* trigonal LaNdO3 (P3m1, #156), (0001) biaxial strain, ε = +1.6%: DFT (LDA) volume 15.0 Å³ per atom
* monoclinic HfSi4TiW2 (Pm, #6), (001) biaxial strain, ε = -1%: DFT-PBEsol volume 14.7 Å³ per atom